Simulation summary

When tetragonal Ba2SnPbO6 (space group P4/mmm) is calculated with PBE+D3, the bulk modulus is 122 GPa.

When 2H-AlP is calculated with PET-OMAD-S (machine-learned potential), the bulk modulus is 82 GPa. Experimentally, AlP (F-43m) has a bulk modulus of 95 GPa.

We ran PET-OMat-S (machine-learned potential) on rhombohedral Ru4SiGe3 (space group R3) and found that its bulk modulus is 172 GPa.

When rhombohedral Mn2HfTiO6 (space group R3) is calculated with SevenNet-l3i5 (machine-learned potential), the bulk modulus is 151 GPa.

We ran PBEsol on tetragonal HfTaC2 (space group P4/mmm) and found that its bulk modulus is 299 GPa.

When tetragonal K2Mg2SbBi (space group P4mm) is calculated with PET-OMat-S (machine-learned potential), the bulk modulus is 20 GPa.

We ran PBEsol on cubic LiIn (space group Pm-3m) and found that its bulk modulus is 38 GPa. When it is measured, the bulk modulus is 46 GPa (β-brass type, high-pressure phase, zero-pressure value from compression data).

When tetragonal RuRhAl2 (space group P4/mmm) is calculated with PBEsol, the bulk modulus is 218 GPa.